DFT results

bare amorphous InGaZnO4, Ga atom (bonded to 3 Cl, and to 2 O of the surface) of intact adsorbed GaCl3, coverage 0.86 per nm²; HSE06 ΔSCF on r²SCAN+rVV10 geometries (remark: its lab check passed, but had no case like this; one small patch, and a learned potential made the glass; partly dissociated, with a bond stretched by over 18%; its calibration, in a metal, may not carry over); core-level Ga 2p3/2 binding energy (from the vacuum level of the adsorbate-free surface, calibrated to one measured line): 1124.18 eV